With rev-vdW-DF2, we obtain for the reaction CH3NH2* → CH3NH* + H* on Al/Rh-terminated RhAl(110) (remark: this method missed its lab check) a reaction barrier measured from the adsorbed reactant of 1.09 eV and an energy of the activated complex relative to the reactant in the gas phase of 0.02 eV.

Calculations on HN(CH3)2 ligand loss, Hf(HN(CH3)2)(NH)* → Hf(NH)* + HN(CH3)2*, on the Hf/N-terminated (100) face of HfN with rev-vdW-DF2 (remark: this method missed its lab check; the program warned about an electronic state) yield a reaction barrier measured from the adsorbed reactant of 0.82 eV.

Calculations on CH3C(CH2)NH2(ads) → CH3C(CH)NH2(ads) + H(ads) on the Rh(111) surface with r2SCAN+rVV10//rev-vdW-DF2 (remark: the same calculation in rev-vdW-DF2 missed its lab check; the slab's lower magnetic state isn't used) yield a reaction barrier measured from the adsorbed reactant of 0.32 eV and an energy of the activated complex relative to the reactant in the gas phase of -1.88 eV.

With optB88-vdW//rev-vdW-DF2, we obtain for cleavage of iodine from surface-bound AlHI, with AlH and I both staying adsorbed, on Al3Ta(110) terminated by aluminum (remark: the same calculation in rev-vdW-DF2 missed its lab check) a reaction barrier measured from the adsorbed reactant of 0.39 eV.

Calculations on the reaction Ti(NH2)F4* → Ti(NH2)F3* + F* on N/Ti-terminated TiN(100) with RPBE//rev-vdW-DF2 yield a reaction barrier measured from the adsorbed reactant of 1.32 eV.

With r2SCAN+rVV10//rev-vdW-DF2, we obtain for the reaction HCHO* → HCO* + H* on Ni/Si-terminated NiSi(010) (axes b < a < c) (remark: the same calculation in rev-vdW-DF2 missed its lab check) a reaction barrier measured from the adsorbed reactant of 0.92 eV and an energy of the activated complex relative to the reactant in the gas phase of -1.85 eV.

With RPBE//rev-vdW-DF2, we obtain for PO* dissociation to O* and P* on the Ir(111) surface a reaction barrier measured from the adsorbed reactant of 1.74 eV.

Calculations on SiBrI3(ads) → SiBrI2(ads) + I(ads) on Si-terminated tetragonal WSi2(112) with r2SCAN+rVV10//rev-vdW-DF2 (remark: the same calculation in rev-vdW-DF2 missed its lab check; an adsorbate has partly split) yield a reaction barrier measured from the adsorbed reactant of 0.00 eV.

Calculations on the reaction cyclo[C(CH2CH3)(SiI2)CHCHCHCH]* → (EtCp)* + SiI2* on Si-terminated NiSi2(111) with optB88-vdW//rev-vdW-DF2 (remark: the same calculation in rev-vdW-DF2 missed its lab check; a reactant or product has no intact minimum) yield a reaction barrier measured from the adsorbed reactant of 0.83 eV.

With r2SCAN+rVV10//rev-vdW-DF2, we obtain for the reaction C2H4* → 2 CH2* on N-terminated ε-TaN(10-11) (remark: the same calculation in rev-vdW-DF2 missed its lab check) a reaction barrier measured from the adsorbed reactant of 1.68 eV and an energy of the activated complex relative to the reactant in the gas phase of -0.68 eV.

Calculations on splitting of CH3N(CH)CH2* into co-products CH3NCH* and CH2* on the (111) face of copper with RPBE//rev-vdW-DF2 yield a reaction barrier measured from the adsorbed reactant of 1.52 eV.

Calculations on the elementary step CpH* → (Cp)* + H* over Ru(10-11) with optB88-vdW//rev-vdW-DF2 (remark: the same calculation in rev-vdW-DF2 missed its lab check) yield a reaction barrier measured from the adsorbed reactant of 0.35 eV and an energy of the activated complex relative to the reactant in the gas phase of -2.15 eV.